Calculated properties

orthorhombic Pb2SnGeS5 [Cmc2_1] by r2SCAN+rVV10 => DOS at EF with SOC 0.04 per eV per atom
rhombohedral Ba10N5Cl4F [R-3m] by r2SCAN+rVV10 => valence-band separation Ev1 − Ev2 0.02 eV
trigonal cesium uranium neptunium sulfide Cs3U2NpS9 [P-3m1] by DFT-HSE06 => calculated minimum direct band gap 1.15 eV
triclinic C32H28Co3N6O10 [P-1] by r2SCAN+rVV10 => band gap pressure coefficient -82.8 meV/GPa, calculated slope of Eg versus the natural logarithm of volume 1.76 eV, calculated direct band gap deformation potential ∂Eg,dir/∂ln V 1.28 eV, volume scaling exponent of the magnetic moment -0.05, K 21.2 GPa
monoclinic copper zinc silicide Cu6Zn2Si [C2/m] by DFT-r2SCAN => R(450 nm) 53 %, R(550 nm) 63 %, R(633 nm) 73 %, R(650 nm) 74 %
monoclinic rubidium thallium chloride RbTl5Cl6 [C2/m] by r2SCAN+rVV10 => valence-band separation Ev1 − Ev2 0.27 eV
orthorhombic ordered LaGe1.5Si0.5 [Fmmm] by DFT-r2SCAN => V/N 23.7 Å³/atom
tetragonal lithium copper iodide LiCuI2 [I-42d] by r2SCAN+rVV10 => Cu 3d electron count per atom (filled states) 9.9, occupied Cu 3d band centre relative to the VBM -1.15 eV, I 5p electron count per atom (filled states) 5.6, occupied I 5p band centre relative to the VBM -3.15 eV